Calculated properties

When a titanium substitutional on vanadium (Ti_V) in V-Mo-Mn compound V2MoMn in Fm-3m, No. 225 (12.5% Ti doping) is calculated with r²SCAN, the average DOS within approximately ±0.4 eV of the Fermi level is 0.726 states/eV per atom. When an indium substitutional on yttrium (In_Y) (next to 2 B and 4 Se) in Y5BSe4 in I4/m, No. 87 (1 of 15 replaced) is calculated with r²SCAN-L (remark: doubtful: it includes the strain energy of another functional's geometry), the substitutional energy is 3.54 eV. We ran r²SCAN+D3(BJ)+SOC on a (010)-oriented surface of InGeTe3 in P21/m, No. 11 (t_film = 8.5 Å) and found that its WF is 5.16 eV. When the Ta-Mo-Ir compound Ta4Mo3Ir in Pmmm, No. 47 is calculated with HSE06, the volume is 16.4 Å³/atom. When EuCuOSe in P4/nmm, No. 129 is calculated with HSE06, the largest on-site spin moment is 5.976 μB. When the barium palladium arsenide Ba2Pd3As3 in Immm, No. 71 is calculated with GAM, the average DOS within approximately ±0.4 eV of the Fermi level is 0.354 states/eV per atom. We ran r²SCAN on cubic BaMoO3 and found that its average DOS within approximately ±0.4 eV of the Fermi level is 0.406 states/eV per atom. When Au substituting for Cd (site 2 of 3) in ScCd3InO6 in R3m (1 in 12) is calculated with DD-RSH-CAM, the computed energy separation between the highest filled and lowest empty states is 1.466 eV, the net spin magnetization integrated over the cell is 1 μB and the largest on-site spin moment is 0.369 μB.